Crystal, Space group, Case, Theory, Remark, Result
(110) Hg2SSe surface, "I-42d, tetragonal", d_slab = 8.5 Å, hybrid DFT (HSE06), -, EA 4.54 eV
BiLa3O, "R-3m, rhombohedral", "Bi-site W (W(Bi)), substituted fraction x = 1/7", DFT (PBEsol), -, substitution energy 3.86 eV
Ge3Si2Sn3, "Pm, monoclinic", "Sn-site In (In(Sn)) (next to 1 Ge, 1 Si and 2 Sn), substituted fraction x = 1/12", vdW-DF2, doubtful: it includes the strain energy of another functional's geometry, substitution energy 0.06 eV
CuSc2Y, "Cmcm, orthorhombic", "neutral antisite Sc on the Y sublattice (Sc(Y)), 32-atom supercell", DFT (r2SCAN), -, electronic DOS in a window of about ±0.4 eV centered on the Fermi energy 0.999 states/eV per atom
CdZnO2, Cmc21, "(010) surface, 6.3 Å film", hybrid DFT (HSE06), -, average nearest-neighbor distance 1.977 Å; film thickness (nucleus to nucleus) 4.902 Å; shortest interatomic distance 1.915 Å
Bi2BrS4Sc, "C2/m, monoclinic", "neutral antisite S on the Bi sublattice (S(Bi)), 48-atom supercell", OFR2, -, total spin moment m_s of the cell 1.005 μB; maximum site-projected spin moment 0.203 μB
(11-20) AlGe2InSr surface, "P3m1, trigonal", d_slab = 4.4 Å, PBEsol+D3, -, EA 3.59 eV
(100) AgHfNb surface, "P4/nmm, tetragonal", d_slab = 8.5 Å, DFT (r2SCAN), -, work function φ 3.65 eV